Q: What does r2SCAN give for Ca$_2$InOsO$_6$ in P2$_1$/c?
A: The largest atomic moment is 1.38 μB, the magnetisation is 0.00 T and the lead of parallel spins over the best other order is -16 meV per magnetic atom.